Calculated properties

Formula  Space group  System  Method  Remark  Result
Ti6Ni7Al16  Fm-3m  neutral Ni-on-Al antisite (12-fold site), 29-atom cell  BEEF-vdW  -  density of states within about 0.4 eV of the Fermi energy 0.495 states/eV per atom
BaGa2Si2 (100)  Cmcm  4.3 Å thick film  DFT-r2SCAN  -  surface energy σ 0.8 J/m^2
Ba2Sc2O5  Pbam  S substituting for O (site 2 of 3), 1 in 20  DFT-HSE06  doubtful  substitution energy E_sub 3.0 eV
Nb2Fe  I4/mcm  -  MS-PBEl  -  density of states within about 0.4 eV of the Fermi energy 1.095 states/eV per atom
Co2AgAl (11-20)  P-6m2  6.7 Å thick film  HISS  -  density of states within about 0.2 eV of the Fermi energy 0.217 states/eV per atom; degree of spin polarisation around EF -0.57 %; maximum spin magnetic moment on a single atom 1.980 μ_B
La2CoPtGe4  Amm2  -  DFT-r2SCAN  -  density of states within about 0.2 eV of the Fermi energy 0.468 states/eV per atom
Fe8Co2Si  C2/m  -  DFT-r2SCAN  -  net magnetic moment μ 2.2 μB/atom
Sc5SiSe4 (100)  I4/m  8.6 Å thick film  DFT-r2SCAN  -  mean nearest-neighbor separation 2.610 Å; vertical distance between the film's topmost and bottommost nuclei 8.025 Å; closest atom–atom distance 2.534 Å